First-principles data

low-quartz SiO2 (0001) surface covered with geminal silanols at 9.7 OH groups per nm², etch step (*O)2SiF2 + Cl2(g) → (*O)SiClF2 + *OCl (Cl2 breaking the Si-O back bond), lateral cell size: 1.44 nm²
functional: rev-vdW-DF2//r²SCAN+rVV10
remark: not checked against measurements
energy of adsorption before reaction (negative = favourable): -0.32 eV

otherwise H-covered Si(110), reaction AsH3(g) → AsH2* + H* (dissociative adsorption) at two bonded surface atoms (bare Si and bare Si), 1.25 nm² cell
functional: HSE06-D3(BJ)//r²SCAN+rVV10 with a CCSD(T) cluster correction
remark: not checked against measurements
ΔE_ads before reaction (negative if bound): -0.83 eV
reaction energy ΔE, separated reactants → product: -2.62 eV